Computed values

According to ωB97X-D3(BJ), the pre-reaction complex of the gas-phase oxidative addition IrCl(CO)2 + CH3OH → IrH(CH3O)Cl(CO)2 (S = 0) has a d(O–H) for the bond broken by the reaction of 0.98 angstrom, a Mayer bond order of the O–H bond broken in the reaction of 0.91, a d(Ir–O) for the bond formed by the reaction of 2.14 angstrom, a Mayer bond index of the Ir-O bond that the reaction creates of 0.33, a d(Ir–H) for the bond formed by the reaction of 2.48 angstrom and a Mayer bond index of the Ir-H bond that the reaction creates of 0.00.

According to ωB97X-D3(BJ), the transition state of the gas-phase oxidative addition CuI + H2O → CuH(OH)I (triplet path) has a length of the O-H bond being cleaved of 1.39 angstrom, a Mayer bond order for the O-H bond being cleaved of 0.32, a Cu-O distance (forming bond) of 1.92 angstrom, a Mayer bond order of the forming Cu-O bond of 0.59, a Cu-H distance (forming bond) of 1.76 angstrom and a Mayer bond order of the forming Cu-H bond of 0.57.